Calculated properties

Ga substituting for Si in YRuPdSi2 (space group I-4m2) (1 in 10) was studied in HSE06, where its ΔE_sub equals 0.64 eV.
Within PBEsol, the point defect Y_Ca (18-fold site) in Ca₃Mg₇In₄ (space group No. 2) (1 of 6 replaced) is found to have a density of electronic states g(E) within roughly 0.4 eV on either side of the Fermi level of 0.470 states/eV per atom.
Within DD-PBE0, the point defect Ga_Hg in Mg₂CdHgTe₄ (space group No. 156) (1 of 4 replaced) is found to have a calculated energy gap between occupied and unoccupied states of 0.000 eV.
The (100) facet of AuAsTe (space group No. 12) (film 11.5 angstroms in thickness) was studied in PBEsol (remark: doubtful), where its workfunction equals 4.50 eV.